Computed values

Within PBEsol ΔSCF on HSE06 geometries, a Si atom (bonded to 2 O at 1.64 to 1.66 Å, 1 C at 1.97 Å and 1 Si at 2.48 Å; 1.4 Å from the defect's centre; 1.6 Å into the amorphous SiO2 from the interface) at an O vacancy (charge 0; 2.6 Å into the amorphous SiO2 from the interface) in a stack of SiO2 on a 4H-SiC(1-100) substrate (remark: atoms' shifts narrowly missed their lab check; one small model of the interface; the frozen core made Si's shifts 12% too large in test molecules) is found to have a Si 2p BE shift vs. the same atom without the defect of -0.43 eV, a Si 2p binding-energy shift excluding final-state screening, vs. the same atom with no defect of 0.01 eV and a final-state term of ΔE_B(Si 2p) relative to the same atom in the defect-free model of -0.44 eV.